{"compound": "amorphous InGaZnO4", "system": "O atom (neighbours In at 2.13 Å (which has 5 O), Ga at 2.17 Å (5 O), In at 2.21 Å (5 O), In at 2.25 Å (6 O); 2.35 Å from the defect) at an O vacancy (charge +2; the missing O was bonded to 3 In and 1 Zn; nearest metals In at 2.2 Å, In at 2.4 Å, Zn at 2.5 Å, In at 2.5 Å and Zn at 3.1 Å), 1 eV broadening, energy scale calibrated to ZnO's measured peak", "method": "r2SCAN with half a core hole", "remark": "such values missed their lab check; a learned potential made the glass", "O K-edge absorption onset at a cross section of 0.25 Mb [eV]": 531.00, "intensity-weighted mean energy of the O K-edge absorption (528–548 eV) [eV]": 538.17, "photon energy of the 1st of 2 absorption maxima at the oxygen K edge [eV]": 532.8, "energy of the 2nd of 2 maxima in the oxygen K-edge X-ray absorption spectrum [eV]": 538.7}